Calculated properties

Hf2MoO6 in C2/m, #12; GGA-PBEsol; magnetization M 0.2 μB/atom
211 MAX phase Ta2AlC, tantalum-site cadmium (CdTa), substituted fraction x = 1/16; HSE; electronic DOS in a window of about ±0.4 eV centered on the Fermi energy 0.240 states/eV per atom
Ruddlesden-Popper Ba2ZrO4, oxygen-site arsenic (AsO) (next to 2 Zr), substituted fraction x = 1/20; GGA-PBEsol; total magnetic moment per cell 1 Bohr magnetons; largest atomic spin magnetic moment 0.414 Bohr magnetons
SbVO4 in I41md, #109, neutral oxygen vacancy (Vac(O)) (next to 2 Sb and 1 V), 24-atom supercell, referenced to the pure elements; r²SCAN+D3(BJ); formation energy E_f 4.0 eV
YZr5N6 in C2/m, (010) surface, 9.7 Å film; GGA-PBEsol; surface energy σ 3.1 J m-2
CrNi3S4 in P-43m, #215; PBEsol+DMFT; maximum long-time d-shell magnetic moment in the paramagnetic phase 0.220 Bohr magnetons; instantaneous d-shell moment (maximum over sites) 1.930 Bohr magnetons; quasiparticle mass enhancement 1.524
Nb2VWC3 in R3m, neutral Nb interstitial, 28-atom cell; N12 (remark: doubtful: a label or description may not fit the structure that was computed); electronic DOS in a window of about ±0.4 eV centered on the Fermi energy 0.468 states/eV per atom
NiCu3 in P-6m2, (11-20) surface, 7.5 Å film; GGA-PBEsol; electronic DOS in a window of about ±0.2 eV centered on the Fermi energy 0.627 states/eV per atom; spin polarisation in the vicinity of the Fermi level -22.68 %; largest atomic spin magnetic moment 0.472 Bohr magnetons
K3NbSe2Te2 in Fmm2, #42, (110) facet, d_slab = 20.2 Å; WC; ionization energy 5.0 eV
dizirconium carbide in R-3m, #166, (11-20) facet, d_slab = 5.0 Å; r²SCAN; electronic DOS in a window of about ±0.2 eV centered on the Fermi energy 0.895 states/eV per atom
In5AlP5As in Cm, #8, neutral oxygen interstitial defect (O(i)), 36-atom supercell, referenced to the pure elements; GGA-PBEsol; formation energy E_f -2.3 eV
Ga2Al2NP3 in Cm, #8, (010) facet, d_slab = 5.5 Å; HSE; ionization energy 5.8 eV